With DFT-r2SCAN, we obtain for the Tm3S4(101) surface [C2/m] an electron work function of 2.88 eV.
With DFT-r2SCAN, we obtain for Nd3ON2 [Immm] a D_calc of 7.91 g/cm^3, an E_compound − E_competing phases of -4 meV/atom and a density of states at the Fermi energy of 0.19 per eV per atom.